DFT results

According to r2SCAN + T-matrix and Boltzmann transport, S on C's site in 3C-SiC in F-43m (charge +2, no free-carrier scattering, 1e20 defects/cm³) (remark: this method missed its lab check on dopants that give free carriers; the defect's scattering is probably a little low; may not be converged in the phonon mesh) has a LTC at 300 K with a 20 nm boundary MFP of 31.0 W/(m·K), a LTC at 300 K with a 100 nm boundary MFP of 73.4 W/(m·K) and a LTC at 300 K with a 1000 nm boundary MFP of 151 W/(m·K).